WMo2Se2S4 in P3m1, no. 156, electron carriers by HSE06 + spin-orbit coupling => maximum PF/τ at 300 K 5.7 ×10¹⁰ W/(m K² s), maximum PF/τ at 600 K 15 ×10¹⁰ W/(m K² s), maximum PF/τ at 900 K 25 ×10¹⁰ W/(m K² s)
Rb2B12H12 in Fm-3, no. 202, p-type conduction by HSE06 + spin-orbit coupling (remark: The holes are so heavy that they may hop rather than move in bands, which the calculation assumes) => maximum PF/τ at 300 K 6.3 ×10¹⁰ W/(m K² s), maximum PF/τ at 600 K 9.2 ×10¹⁰ W/(m K² s), maximum PF/τ at 900 K 13 ×10¹⁰ W/(m K² s)
3R-CaGe2 in R-3m, holes by HSE06 + spin-orbit coupling => maximum PF/τ at 300 K 0.47 ×10¹⁰ W/(m K² s), maximum PF/τ at 600 K 1.8 ×10¹⁰ W/(m K² s), maximum PF/τ at 900 K 3.4 ×10¹⁰ W/(m K² s)
Cs2LiVS4 in Fddd, no. 70, electron carriers by HSE06 + spin-orbit coupling => maximum PF/τ at 300 K 5.0 ×10¹⁰ W/(m K² s), maximum PF/τ at 600 K 14 ×10¹⁰ W/(m K² s), maximum PF/τ at 900 K 21 ×10¹⁰ W/(m K² s)
CaZr4O9 in C2/m, no. 12, p-type conduction by HSE06 + spin-orbit coupling => maximum PF/τ at 300 K with a Seebeck coefficient of at least 100 μV/K in magnitude 2.1 ×10¹⁰ W/(m K² s)
Ruddlesden-Popper Ca4Ti3O10, p-type conduction by DFT-HSE06 (remark: The holes are so heavy that they may hop rather than move in bands, which the calculation assumes) => maximum PF/τ at 300 K 17 ×10¹⁰ W/(m K² s), maximum PF/τ at 600 K 23 ×10¹⁰ W/(m K² s), maximum PF/τ at 900 K 24 ×10¹⁰ W/(m K² s)
Cs2AgNbS4 in Fddd, no. 70, electron carriers by HSE06 + spin-orbit coupling => maximum PF/τ at 600 K 16 ×10¹⁰ W/(m K² s), maximum PF/τ at 900 K 17 ×10¹⁰ W/(m K² s)
HgGa4As4Se in R3m, no. 160, p-type conduction by r2SCAN + spin-orbit coupling (remark: The undoped crystal's own electrons and holes change the coefficient by 10 μV/K or more up to 10¹⁸ per cm³ at 600 K and up to 10¹⁹ at 900 K, and the second set's often at heavier doping and lower temperature too. Those values, of which some even have their sign reversed, hang on the gap, and on giving electrons and holes the same relaxation time. r2SCAN usually makes a gap too narrow. HSE06 gives these bands a gap of 0.90 eV) => maximum PF/τ at 600 K with a Seebeck coefficient of at least 100 μV/K in magnitude 11 ×10¹⁰ W/(m K² s)